DFT results

Formula & Case & Method & Remark & Result \\
\hline
low-density non-crystalline InGaZnO$_{4}$ (mass density 4.75 g/cm³) & O atom (bonded to 2 In and 2 Zn; 3.38 Å from the defect) at an O vacancy (charge +2; the missing O was bonded to 3 In and 1 Ga; nearest metals In at 2.0 Å, In at 2.2 Å, Ga at 2.4 Å, In at 2.8 Å and Zn at 3.6 Å) & HSE06 on r2SCAN geometries & such values missed their lab check; a learned potential made the glass; includes a lasting rearrangement of the glass & quadrupole coupling C_Q of ¹⁷O 3.76 MHz \\
non-crystalline In-Zn oxide of metal composition In:Zn = 5:1 & O atom (bonded to 2 In and 1 Zn; to 3 In and 1 Zn without the defect; 3.67 Å from the defect) at interstitial H (charge +1; as a hydroxyl; nearest metals In at 2.6 Å, In at 2.6 Å, In at 2.6 Å, In at 2.8 Å and Zn at 2.8 Å) & r²SCAN & such values missed their lab check; a learned potential made the glass; includes a lasting rearrangement of the glass & quadrupole coupling C_Q of ¹⁷O 5.37 MHz; field-gradient asymmetry η 0.42 \\
amorphous phase of In-Ga-Zn-O with 3:1:1 cation stoichiometry & O atom (bonded to 2 In, 1 Ga and 1 Zn at 1.80 to 2.26 Å), non-defective cell, melt-quench realization 5 & r2SCAN with semicore states & such values missed their lab check; a learned potential made the glass & quadrupole coupling C_Q of ¹⁷O -2.24 MHz \\
amorphous In-Ga-Zn oxide (In:Ga:Zn = 5:1:3) & O atom (bonded to 3 In and 1 Zn; 2.76 Å from the defect) at an O vacancy holding one H (charge -1; as H on metal; the missing O was bonded to 2 In and 2 Zn; nearest metals Zn at 1.7 Å, Zn at 2.0 Å, In at 2.3 Å, In at 2.4 Å and Ga at 3.5 Å) & r²SCAN & such values missed their lab check; a learned potential made the glass; it may ionize in a larger cell; metals trap two of the electrons, and in HSE06 such forms are almost never as stable as charge +1 & quadrupole coupling C_Q of ¹⁷O 5.52 MHz; field-gradient asymmetry η 0.24 \\
amorphous phase of In-Ga-Zn-O with 3:2:1 cation stoichiometry & O atom (neighbours Ga at 1.88 Å (which has 4 O), Ga at 1.90 Å (5 O), In at 2.41 Å (6 O), In at 2.43 Å (5 O); 2.47 Å from the defect) at interstitial H (charge -1; as H on metal; nearest metals In at 1.8 Å, Ga at 1.9 Å, Ga at 2.3 Å, In at 2.6 Å and Ga at 3.7 Å) & LAK on r2SCAN geometries & such values missed their lab check; a learned potential made the glass; usually not the lowest form at this charge; includes a lasting rearrangement of the glass & quadrupole coupling C_Q of ¹⁷O 3.33 MHz; field-gradient asymmetry η 0.24 \\
amorphous In-Zn oxide (In:Zn = 1:3) & O atom (bonded to 4 In; 3.36 Å from the defect) at interstitial H (charge -1; as H on metal; nearest metals Zn at 1.7 Å, In at 1.9 Å, Zn at 2.2 Å, In at 2.5 Å and Zn at 2.9 Å) & r²SCAN & such values missed their lab check; a learned potential made the glass; usually not the lowest form at this charge & quadrupole coupling C_Q of ¹⁷O 2.06 MHz; field-gradient asymmetry η 0.51 \\
non-crystalline In-Ga oxide of metal composition In:Ga = 1:5 & O atom (bonded to 3 Ga; to 4 Ga without the defect; 3.33 Å from the defect) at interstitial H (charge +1; as a hydroxyl; nearest metals Ga at 2.5 Å, Ga at 2.6 Å, In at 2.7 Å, Ga at 3.2 Å and Ga at 3.4 Å) & r²SCAN & such values missed their lab check; a learned potential made the glass; includes a lasting rearrangement of the glass & quadrupole coupling C_Q of ¹⁷O 3.55 MHz; field-gradient asymmetry η 0.45 \\
amorphous phase of In-Ga-Zn-O with 2:3:1 cation stoichiometry & O atom (bonded to 1 In, 1 Ga and 2 Zn; to 2 In, 1 Ga and 1 Zn without the defect; 2.45 Å from the defect) at interstitial H (charge -1; as H on metal; nearest metals In at 1.8 Å, Ga at 1.9 Å, In at 2.5 Å, Zn at 2.6 Å and In at 3.2 Å) & HSE06 on r2SCAN geometries & such values missed their lab check; a learned potential made the glass; usually not the lowest form at this charge; the sign means little, as η is near 1 & quadrupole coupling C_Q of ¹⁷O -1.30 MHz \\